Calculated properties

Crystal & Symmetry & System & Theory & Remark & Result \\
\hline
an In dangling bond (backed by two P and one O) near the interface of Al2O3 on In-terminated InP(001) & - & 0.5 Å into the InP from interface 1, the upper cation-terminated (001) face of InP against Al2O3, total charge 0, reaction: In-H → bare In + H on a nearby anion & HISS & one path at one site in one model; not checked against measurements & forward reaction barrier 1.13 eV; activation energy of the reverse reaction 0.60 eV; ΔE = E$_{final}$ − E$_{initial}$ 0.53 eV \\
oxygen vacancy in amorphous InGaZnO$_4$ & - & O coordination 2 In + 1 Zn, mean of 4 sites, Fermi level at E$_C$, versus ½O$_2$ & HSE06 & a learned potential made the glass; not checked against measurements & E$_{form}$, charge state +2 2.83 eV \\
gaseous TeHF & - & name: fluorohydridotellurium & G0W0@ωB97X-D3(BJ)//ωB97X-D3(BJ) & - & vertical ionization energy from occupied level 1 (counted from the HOMO, degenerate levels as one) 9.0 eV \\
a-SiC:H (42 at.% H, Si$_{40}$C$_{44}$H$_{60}$) & - & one He atom, at one cell's bottleneck, in a ring of 13 Si and 13 C atoms, centred 1.23 Å from the nearest atom of the undisturbed glass, closest contact He to H 1.78 Å & transition-state theory on r²SCAN+rVV10 & not checked against measurements; the glass is a bond-switching model; uncertain by an order of magnitude or more; a real film may be far more permeable & log₁₀ gas permeability in mol·m/(m²·s·Pa), that cell, dilute limit, 25 °C -24.0; log₁₀ gas permeability in mol·m/(m²·s·Pa), that cell, dilute limit, 200 °C -20.1; log₁₀ gas permeability in mol·m/(m²·s·Pa), that cell, dilute limit, 400 °C -18.0 \\
wurtzite GaN & P63mc & B on Ga's site next to Li on Ga's site, charge -2, C1 symmetry & RPBE at r²SCAN's lattice & further local modes may be missing & smallest bond length r(B–N) at the defect centre 1.560 Å \\
monoclinic HfO2 & P21/c & C on O's site next to a vacancy of O, on the O site with 3 Hf neighbours at a mean 2.08 Å and the O site with 3 Hf neighbours at a mean 2.08 Å, net spin 1 μB at charge +3 and 0 μB at charge +2, in a metastable form at charge +2 & r²SCAN & it has rearranged away from the named sites; one charge is never the lowest (negative U); such values missed their lab check & E$_{rel}$ (q = +3, from the q = +2 geometry) 1.23 eV; S (q = +3, from the q = +2 geometry) 41; accepting-mode phonon energy ħΩ for charge state +3, along the +3/+2 configuration coordinate 25 meV; E$_{rel}$ (q = +2, from the q = +3 geometry) 1.04 eV; S (q = +2, from the q = +3 geometry) 36; accepting-mode phonon energy ħΩ for charge state +2, along the +3/+2 configuration coordinate 23 meV \\
an S vacancy with added 2 F near the interface of amorphous Al2O3 on monolayer MoS2 & - & 1.5 Å into the monolayer MoS2 from interface 1 & HISS & one site in one model; shallow levels aren't counted; includes a wider rearrangement of the stack; its depth differs with its charge & equilibrium charge state at E$_F$ = E$_{VBM}$ of monolayer MoS$_2$ 0.00 e; ground-state defect charge q with ε$_F$ at the monolayer MoS$_2$ conduction-band minimum -1 e \\
wurtzite ZnO & P63mc & interstitial As, charge +3, no free-carrier scattering, 1e20 defects/cm³, averaged over directions & r²SCAN + T-matrix and Boltzmann transport & this method missed its lab check on dopants that give free carriers; the defect's scattering is probably a little low; its structure depends on the supercell's size & κ$_L$ at 200 K 27.3 W/m·K; κ$_L$ at 400 K 16.6 W/m·K; κ$_L$ at 600 K 12.0 W/m·K \\
gaseous SeCl(NiPr2) & - & name: chloro(diisopropylamido)selenium & binary-encounter-Bethe (BEB) theory on Hartree-Fock orbitals with an ωB97M-V threshold & not checked against measurements & electron energy at the peak of the ionisation cross section 73 eV \\
Pt & Fm$\bar{3}$m, no. 225 & substrate-free layer, 0.68 nm thick, parallel to the (111) plane, 3-atomic-layer slab, ordered H adsorption on the top side at a coverage of 7.5 × 10¹⁴ atoms/cm² & RPBE on rescaled PBEsol geometries & not checked against measurements & E$_{ads}$ per H atom (vs. ½ H$_2$, negative = exothermic, ZPE excluded) -0.34 eV \\
Mo & Im$\bar{3}$m, no. 229 & Ta randomly substituted for Mo, 6.0 for every 100 atomic sites of the perfect crystal & r²SCAN on PBEsol geometries & - & approximate Mo share of the projected DOS at the Fermi level 95 %; approximate Ta share of the projected DOS at the Fermi level 5 % \\
O vacancy near the o-Hf$_{0.5}$Zr$_{0.5}$O$_2$(100)/a-Al$_2$O$_3$ interface & - & interface 2 + 2.8 Å into o-Hf$_{0.5}$Zr$_{0.5}$O$_2$, 2 hafnium + 2 zirconium neighbours & HSE06 & one site in one model & net spin moment, q = -2 0.00 μ_B; min. Hf-Zr distance across vacancy (charge state -2) 3.13 Å \\
α-Al$_2$O$_3$ & - & pair made of Ga incorporated on the Al sublattice and an O interstitial, charge -1, spin 1/2, about C1 symmetry, nucleus: O with 3 Al at 1.85 to 1.98 Å and 1 O at 1.86 Å, part of the defect and with the most spin & HSE06 & this charge is never the stable one & p-orbital spin population in the atom's PAW sphere 0.431 electrons \\
adsorbate-free Ir(111) & - & W atom (bonded to 4 N, and to Ir of the surface) of intact adsorbed W(NtBu)2(NMe2)2, at a coverage of 0.63/nm² & RPBE ΔSCF on r²SCAN+rVV10 geometries & its lab check passed, but had no case like this; its calibration, in a metal, may not carry over; less sure for a transition metal in a compound & W 4f7/2 BE (vs. E$_F$, one-point calibration to experiment) 32.39 eV \\
breaking of the germanium-germanium bond in Ge(GeH$_3$)$_3$-GeH$_3$ (a molecular model of germanium) by the NH$_2$O⁻ ion in water & - & 1 M etchant, +3 explicit H2O, direct reaction, no adduct formed & B3LYP-D4/C-PCM & this method missed its lab check; ωB97M-V's barriers for Ge and SiGe are far above those from measured etch rates & ΔG at 25 °C from the lower to the upper of the two points defining the ωB97M-V barrier 132.0 kJ mol⁻¹ \\
(100) surface of TiN, bare before 11.2 N per nm² were replaced by O & - & recoil ejection of Ti from the surface, T = 0 K, cell area A = 0.71 nm², outward recoil ⊥ surface, Ti bound to 5 substrate O atoms, height −0.88 Å relative to the topmost atom & r²SCAN molecular dynamics & not checked against measurements; the free atom's calculated spin isn't the real one's; from the kinematics of one elastic head-on hit from behind, so not a sputtering threshold & min. He ion impact energy for threshold recoil 20.4 eV; min. Ne ion impact energy for threshold recoil 6.95 eV; min. Ar ion impact energy for threshold recoil 5.85 eV; min. Kr ion impact energy for threshold recoil 6.27 eV; min. Xe ion impact energy for threshold recoil 7.41 eV; electron energy E$_e$ required to produce the threshold recoil in a head-on elastic collision 114 keV \\
hydroxylated α-cristobalite SiO$_2$(101) surface with a single-silanol density of 4.9 OH/nm² & - & etch step (*O)2(*S)SiF + HF(g) + NH3(g) → (*O)(*S)SiF2 + *OH + NH3(g) (HF breaking the Si-O back bond, with NH3 as the proton's relay; S in place of one of the site's O neighbours), cell area 1.63 nm² & ωB97M-V//r²SCAN+rVV10 with a CCSD(T) cluster correction & not checked against measurements; a better way to the gas may need less; the product is barely a minimum & product desorption energy 0.47 eV \\
cleavage of HCOOH* into HCOO* and H* on the (0001) face of ruthenium predosed with 1.9 chd per square nanometre & - & 1.59 nm² cell, chd: 1,3-cyclohexadiene & rev-vdW-DF2 & this method missed its lab check on clean surfaces' barriers; any barrier to entering the layer is left out & transition-state energy referenced to the vapor-phase reactant -0.63 eV \\
3C-SiC & - & pair made of C on the Si site and P incorporated on the Si sublattice, 3C polytype, charge +1, Cs symmetry, local vibrational mode: the 3rd highest of 6, mostly of atoms other than the defect's C and P, in a phonon gap & r²SCAN & its lab check passed, but had no case like this & vibrational frequency in the harmonic approximation 712 cm^-1 \\
initially pristine α-MoO$_3$(010) with HCl adsorbed at 5.4 nm⁻² & - & cell area 1.29 nm² & r²SCAN+rVV10 & a rebuilt layer, which a real surface needn't reach; the slab may be too thin & avg. Bader partial charge prior to modification, surface O binding 1 added H -1.13 e; ⟨q$_{Bader}$⟩ after modification, surface O coordinated by 1 added H -1.21 e; mean O–Mo back-bond length before modification, for back bonds that stay intact, surface O bonded to 1 of the added H 1.939 Å; mean bond distance from surface O carrying 1 added H to its back-bonded Mo neighbours, intact bonds, after modification 1.958 Å \\
gaseous AlH2(SiMe3) & - & name: dihydrido(trimethylsilyl)aluminium & binary-encounter-Bethe (BEB) theory on G0W0 levels//ωB97X-D3(BJ) & not checked against measurements & total ionisation cross section σ$_{ion}$ for 70 eV electrons 17.7 Å²; total ionisation cross section σ$_{ion}$ for 100 eV electrons 16.6 Å²; total ionisation cross section σ$_{ion}$ for 200 eV electrons 12.5 Å²; total ionisation cross section σ$_{ion}$ for 500 eV electrons 7.03 Å²; total ionisation cross section σ$_{ion}$ for 1000 eV electrons 4.19 Å² \\
bare Ta(110) & - & surface Ta atom (bonded to 2 H and 10 Ta, and to C of the adsorbate; 0.1 Å above the adsorbate-free surface's top heavy atom) beside reacted GaEt3 (split into C2H5Ga (on Ta), C2H5 (on Ta), C2H4 (on Ta) and H (on Ta)), coverage 0.81 per nm² & RPBE ΔSCF on r²SCAN+rVV10 geometries & its lab check passed, but had no case like this; other products may be lower & Ta 4f7/2 BE (vs. E$_F$, one-point calibration to experiment) 22.11 eV; tantalum 4f7/2 core-electron binding energy shift (ΔCEBE) from the same level in the substrate 0.54 eV \\
amorphous GaZnO_x (Ga/Zn = 5/1) & - & O atom (bonded to 3 Ga; 2.79 Å from the defect) (the higher in coupling of 2 such) at an O vacancy holding one H (charge +1; as H on metal; the missing O was bonded to 3 Ga; nearest metals Ga at 1.7 Å, Ga at 2.3 Å, Ga at 2.5 Å, Ga at 2.9 Å and Ga at 3.3 Å) & HSE06 on r²SCAN geometries & such values missed their lab check; a learned potential made the glass & C_Q (e²qQ/h) of ¹⁷O 6.28 MHz \\
•N≡Si2Ga dangling bond with an added H, near the interface of Si$_3$N$_4$ on polar-face GaN & - & 1.4 Å deep in a-Si$_3$N$_4$ on Ga-face GaN (0001), interface 1 & HISS & one site in one model; shallow levels aren't counted; a lower structure may be missing; a form with H as a separate proton is probably lower & stable charge state q for E$_F$ anywhere in the GaN band gap 0.00 e \\
a-In$_2$O$_3$ & - & In atom (with a share of the trapped electrons; neighbours O at 2.09, 2.09, 2.14 and 2.63 Å; nearest metal In at 2.88 Å; 2.19 Å from the defect) at an O vacancy (charge 0; the missing O was bonded to 4 In; nearest metals In at 1.7 Å, In at 2.2 Å, In at 2.3 Å, In at 2.6 Å and In at 3.8 Å) & HSE06 ΔSCF on r²SCAN geometries & not checked against measurements; a learned potential made the glass; it may ionize in a larger cell; includes a lasting rearrangement of the glass & XPS chemical shift ΔE$_b$ of the In 3d level relative to its mean in the defect-free film -0.42 eV \\
the reaction acac* + HCOOH* → Hacac* + HCOO* on Rh(100) & - & Hacac: acetylacetone (enol), acac: acetylacetonate & rev-vdW-DF2 & this method missed its lab check; a lower minimum lies just before the saddle; the top lies below the separated reactants or products & activation barrier with respect to the separately adsorbed reactants -0.13 eV \\
IrO2 & P42/mnm & Ge on O's site, rich limits set by the pure elements or spontaneous vacancies, ignoring other compounds & r²SCAN & not checked against measurements & solution energy of Ge under Ir-rich conditions, relative to bulk Ge 3.96 eV; solution energy of Ge under O-rich conditions, relative to bulk Ge 5.39 eV \\
the reaction SiHBr2* → SiBr2* + H* on Mo/Si-terminated tetragonal MoSi2(110) & - & - & harmonic transition-state theory on r²SCAN+rVV10//rev-vdW-DF2 & the same calculation in rev-vdW-DF2 missed its lab check on barriers & log10 of the forward rate constant in s⁻¹ at 200 °C 5.9; log10 of the forward rate constant in s⁻¹ at 300 °C 7.2; log10 of the forward rate constant in s⁻¹ at 400 °C 8.2; log10 of the reverse rate constant in s⁻¹ at 300 °C, per site at unit coverages 6.7 \\
wurtzite AlN & - & pair made of Y incorporated on the Al sublattice and a N vacancy, charge +2, spin 1/2, about Cs symmetry, nucleus: Y with 4 N at 2.14 to 2.83 Å, part of the defect, 3.16 Å from the atom with the most spin & r²SCAN on HSE06 geometries & the isotropic part lacks core polarization & isotropic HFCC of ⁸⁹Y -101 MHz; A$_{dip}$(⁸⁹Y) (A∥ = A$_{iso}$ + 2A_dip) -13.0 MHz \\
the gas-phase reaction AlMeF2 → AlMeF + F & - & - & a collision-limit estimate on ωB97M-V//PBE0-D3(BJ) & not checked against measurements & log₁₀ of the upper-bound high-pressure-limit rate coefficient in s⁻¹ at 200 °C -56.0; log₁₀ of the upper-bound high-pressure-limit rate coefficient in s⁻¹ at 300 °C -43.2; log₁₀ of the upper-bound high-pressure-limit rate coefficient in s⁻¹ at 400 °C -34.3 \\
β-Si$_3$N$_4$(0001) with no adsorbed species & - & band of the rock of CH3 bonded to N (mixed with the antisymmetric deformation of CH3 bonded to N; the highest in wavenumber of 3 such; one mode per cell) at the reacting site after the step SiMe3(NMe2) → SiMe3* + NMe2*, simulation cell of 1.5 nm² & r²SCAN+rVV10 & such values missed their lab check in r2SCAN+rVV10; the product may have lower forms & vibrational frequency in the harmonic approximation 1313 cm^-1; harmonic freq. (deuterated, H → D) 1242 cm^-1 \\
interstitial F in the subsurface of Si-terminated PtSi(011) & - & lattice axes b < a < c, F coverage 10.1 nm⁻² (8 atoms per cell), most weakly bound adatom in its most stable site between 2.37 and 4.73 Å deep, other adatoms remaining on the surface & r²SCAN+rVV10 on rescaled rev-vdW-DF2 geometries & the same calculation in rev-vdW-DF2 missed its lab check on pure metals; the layer reconstructs the surface, and other reconstructions may be lower; metastable, as a structure with a displaced host atom lies lower; reference state: metastable, as a structure with a displaced host atom lies lower & E − E(F on surface) 3.95 eV \\